hybrid DFT (HSE06) gives Hg<sub>5</sub>Mg<sub>2</sub>S<sub>7</sub> (R3m) ([0001], [1-100] shear strain component = +4.5%) (remark: without LO-TO splitting) a highest optical phonon frequency at Γ of 380 cm^-1.

r2SCAN+SOC gives PdIrNb<sub>6</sub> (I4/mmm) a density of electronic states g(E) within roughly 0.2 eV on either side of the Fermi level of 0.989 states/eV per atom.

HISS+SOC gives MoMg<sub>3</sub>P<sub>4</sub> (Pmn2<sub>1</sub>) a lowest ω<sub>opt</sub>(Γ) (< 0 if imaginary) of 63.41 cm^-1.

DFT (r2SCAN) predicts that ordered ScMg<sub>0.5</sub>Zn<sub>0.5</sub> (P4/mmm) (lattice parameters set to Sc<sub>2</sub>AgZn values) has a density of electronic states g(E) within roughly 0.2 eV on either side of the Fermi level of 0.911 states/eV per atom, a Fermi velocity averaged over the Fermi surface of 2.584 10⁵ m/s, an unscreened plasma energy averaged over polarisation directions of 3.661 eV, an intraband plasma frequency ω<sub>p</sub> (E ∥ ab) of 3.705 eV, a Drude plasma frequency for light polarized along c of 3.571 eV and a ρ<sub>0λ</sub> averaged over transport directions of 13.55 10⁻¹⁶ Ω m².

r2SCAN+D3(BJ) predicts that Zr<sub>3</sub>SeTe<sub>5</sub> (P3m1) (ε<sub>biax</sub> = +1.6% in the (0001) plane, all other strains zero) (remark: without LO-TO splitting) has a highest optical phonon frequency at Γ of 225 cm^-1.

hybrid DFT (HSE06) gives PdSnTe (F-43m) a density of electronic states g(E) within roughly 0.2 eV on either side of the Fermi level of 0.142 states/eV per atom, a VRH shear modulus G of 21.14 GPa, an E<sub>VRH</sub> of 58.08 GPa, an elastic stiffness coefficient c<sub>11</sub> of 118.1 GPa, an elastic stiffness coefficient c<sub>12</sub> of 55.99 GPa and an elastic stiffness coefficient c<sub>44</sub> of 16.27 GPa.

DFT (LDA) predicts that Cu3P (P6322) has a density of electronic states g(E) within roughly 0.2 eV on either side of the Fermi level of 0.376 states/eV per atom.

DFT-PBEsol gives ordered In<sub>0.5</sub>Ga<sub>0.5</sub>S<sub>0.5</sub>Te<sub>0.5</sub> (Pmn2<sub>1</sub>) (remark: doubtful) an average high-frequency dielectric constant of 13.40 and a n<sub>∞</sub> (orientational average) of 3.661.

DFT (r2SCAN) predicts that Sc6Al2CN (Fm-3m) (-2.4% uniaxial strain along [111]) has an a of 8.859 Å, a ρ<sub>calc</sub> of 3.343 g/cc, a mean nearest-neighbour (NN) spacing of 2.387 Å, a minimum distance from Sc to its nearest neighbors of 2.207 Å, a largest Sc–ligand distance in the first coordination shell of 2.223 Å and a mean ε<sub>trans</sub> of 0.448 %.

Measurements on unstrained BaF2 (Fm-3m) find a band gap of 10.5 eV. evGW@r2SCAN predicts that cubic barium fluoride ((110) plane strained biaxially by -1.6%) has a calculated electronic band gap of 11.0 eV.

hybrid DFT (HSE06) gives AgInTe<sub>2</sub> (silver indium telluride) (R3m) a density of electronic states g(E) within roughly 0.2 eV on either side of the Fermi level of 0.067 states/eV per atom.

DFT (r2SCAN) gives AlGaHgSeTe<sub>3</sub> (P1) (remark: without LO-TO splitting) a highest optical phonon frequency at Γ of 342 cm^-1.

MACE-MPA-0+D3(BJ) (machine-learned potential) predicts that RhAlF<sub>6</sub> (R-3) (uniaxially strained by -3% along [1-100]) has a mean atomic volume of 11 Å^3/atom.

HISS gives AlHBr (Immm) a calculated minimum direct band gap of 1.374 eV.

hybrid DFT (HSE06) predicts that PtCdH<sub>6</sub> (R-3) (lattice parameters set to PdPtH<sub>6</sub> values) has a calculated minimum direct band gap of 3.403 eV.

PET-OMAD-S+D3(BJ) (machine-learned potential) predicts that ordered Mg<sub>0.4</sub>Zn<sub>0.6</sub>O (I-4m2) has an elastic stiffness coefficient c<sub>44</sub> of 63.38 GPa, a Hill-averaged Poisson ratio of 0.367, a v<sub>L</sub> (polycrystal) of 6.433 km s⁻¹, a polycrystalline shear wave velocity of 2.950 km s⁻¹ and a Debye characteristic temperature from elastic data of 436.9 K.